Computed values

Task: estimate the optB86b-vdW result for a substitutional Cd impurity at the Pd site in intermetallic Hf₂PdCu₂ [P4/mbm, #127] (1-in-6 replacement).
Answer: DOS within ~0.4 eV of EF 0.806 states/eV per atom